First-principles data

According to rev-vdW-DF2, lutetium scandate [#160] (+3% uniaxial deformation along [0001], cell otherwise fixed) has a calculated smallest direct gap of 3.272 eV. At the SevenNet-l3i5 (machine-learned potential) level, WMoCuAl$_{5}$ [#123] shows a volume of 14.8 Å³/atom.